| formula | space group | method | result |
|---|---|---|---|
| CaPdRuSi<sub>2</sub> | I-4m2, no. 119 | rSCAN | N(E) within ~0.2 eV of E<sub>F</sub> 0.322 states/eV per atom |
| O<sub>4</sub>ScTa | I-4m2, no. 119 | LDA | cell volume per atom 12.7 Å^3/atom |
| Nb2Tl | I4/mmm | PBEsol+DMFT | largest local d moment surviving at long times in the paramagnet 0.114 μ_B; highest instantaneous on-site magnetic moment of the d electrons 1.753 μ_B; QP mass enhancement 1.132 |
| MgS | F-43m | LDA | ΔE relative to P42/mnm -24.26 meV/atom |